Calculated properties

PBEsol on rescaled r2SCAN geometries predicts that the F_Cu + N_i defect complex in copper (Cu) (Fm-3m, No. 225) (108-atom host supercell) (remark: not checked against measurements; only an order of magnitude, with no vibrational entropy) has an equilibrium log₁₀[c_pair/(c1 c2)] in dilute solution at 100 °C (c1 and c2 for unpaired atoms, all concentrations per host atom) of 4.0 and an equilibrium log₁₀[c_pair/(c1 c2)] in dilute solution at 400 °C (c1 and c2 for unpaired atoms, all concentrations per host atom) of 2.4.